Within LDA, Ge₃C in P3m1, trigonal is found to have a formation energy of 0.59 eV per atom.

Within MACE-MPA-0 (machine-learned potential), PbSi4C3Ge2 in I-4m2 (remark: doubtful: it relaxed to a cell whose proportions differ from the given one's by over 8%) is found to have a formation energy of 0.42 eV per atom.